| compound | case | method | remark | result |
|---|---|---|---|---|
| BH(CO)⁻(g) → B(CO)⁻(g) + H(g) | - | ωB97M-V//ωB97X-D3(BJ) | not checked against measurements | dissociation energy (T = 0 K) 3.70 eV |
| beta-Si3N4 | C_N-B_Si pair, lowest formation energy configuration for each q | r²SCAN | not checked against measurements | relaxation volume for q = +1, EF at the VBM -2.3 Å³; Ω_rel for q = +1 with EF at the conduction-band minimum 0.0 Å³ |